{"formula": "trigonal intermetallic CsKNa8Ba2", "sg": "P3m1", "xc": "DFT-PBE", "remark": "doubtful: it includes the strain energy of another functional's geometry", "energy of mixing from KNa4Ba and CsNa4Ba in the P-6m2 structure [meV/atom]": 0.228}